{"formula": "LiVRuSi", "sg": "F-43m", "case": "lattice fixed to that of LiTaRuSi", "xc": "SG4", "bulk modulus K [GPa]": 124}